DFT results

crystal & space group & system & theory & remark & result \\
\hline
Y₂BiO₂ & No. 139 & ε_biax = +0.75% in the (001) plane & DFT (LDA) & - & total energy per atom referenced to zero strain 1.336 meV atom⁻¹; mean in-plane normal stress in the tension-positive convention 1.515 GPa \\
SiSn & Imm2 & -1.2% biaxial strain in the (001) plane & DFT-PBE & - & total energy per atom referenced to zero strain 2.508 meV atom⁻¹; mean in-plane normal stress in the tension-positive convention -1.207 GPa \\
WMoS2Se2 & P-6m2 & +2% uniaxial strain along [1-100], other dimensions held & DFT (LDA) & - & total energy per atom referenced to zero strain 4.981 meV atom⁻¹; stress along the uniaxial loading direction (positive for tension) 4.272 GPa \\
trigonal tellurium & - & ε_[11̄00] = -1%, uniaxial & MACE-MPA-0+D3(BJ) (machine-learned potential) & doubtful: it relaxed to a cell whose proportions differ from the given one's by over 8% & total energy per atom referenced to zero strain 0.180 meV atom⁻¹; stress along the uniaxial loading direction (positive for tension) -0.182 GPa \\
Ga₄AlAs₅ & No. 44 & ε_[100] = -2.25%, uniaxial & GFN1-xTB (tight binding) & - & total energy per atom referenced to zero strain 3.029 meV atom⁻¹; stress along the uniaxial loading direction (positive for tension) -1.902 GPa \\
beta-K2CO3 & C2/c & +1.5% uniaxial strain along [010], other dimensions held & DFT-r2SCAN & - & total energy per atom referenced to zero strain 0.563 meV atom⁻¹; stress along the uniaxial loading direction (positive for tension) 1.133 GPa \\
Sn₃S₂Se₄ & No. 156 & ε_[11̄00] = +1.5%, uniaxial & r²SCAN+D3(BJ) & - & total energy per atom referenced to zero strain 1.801 meV atom⁻¹; stress along the uniaxial loading direction (positive for tension) 1.549 GPa \\
wurtzite ZnS & P63mc & +2% biaxial strain in the (0001) plane, other dimensions held & SevenNet-0 (machine-learned potential) & - & total energy per atom referenced to zero strain 8.146 meV atom⁻¹; mean in-plane normal stress in the tension-positive convention 3.077 GPa \\